Calculated properties

DD-PBE0 on HSE06 geometries predicts that Al-site Cr (CrAl) in alpha-alumina (charge +1, spin 1, about C1 symmetry, nucleus: O with 1 Cr at 1.85 Å and 3 Al at 1.89 to 2.03 Å, 1.85 Å from the atom with the most spin) has an isotropic hyperfine interaction with the oxygen-17 nucleus of 2.99 MHz, a ¹⁷O dipolar hyperfine coupling T (A∥ = a_iso + 2T) of -3.24 MHz, a ¹⁷O CQ of -3.01 MHz and a net unpaired spin inside the atomic Voronoi polyhedron of 0.007 electrons.
PBEsol on HSE06 geometries predicts that Hf-site Lu (LuHf) in orthorhombic hafnium oxide [Pca2₁, #29] (charge +1, spin 1, about C1 symmetry, nucleus: O with 3 Hf at 2.13 to 2.27 Å and 1 O at 2.35 Å, 4.41 Å from the atom with the most spin) (remark: a lower, rearranged state exists; the electron may be partly the host's own) has an isotropic hyperfine interaction with the oxygen-17 nucleus of -14.2 MHz, a ¹⁷O dipolar hyperfine coupling T (A∥ = a_iso + 2T) of -30.8 MHz, a ¹⁷O CQ of -5.18 MHz and a net unpaired spin inside the atomic Voronoi polyhedron of 0.417 electrons.
DD-PBE0 on HSE06 geometries gives an Al–vacancy defect pair (AlZr–VO) in m-zirconia (charge +2, spin 1/2, on the O site with 3 Zr at a mean 2.09 Å, about C1 symmetry, nucleus: O with 3 Zr at 2.07 to 2.16 Å, 2.76 Å from the atom with the most spin) an isotropic hyperfine interaction with the oxygen-17 nucleus of -5.83 MHz, a ¹⁷O dipolar hyperfine coupling T (A∥ = a_iso + 2T) of -3.70 MHz, a ¹⁷O CQ of -0.86 MHz and a net unpaired spin inside the atomic Voronoi polyhedron of 0.020 electrons.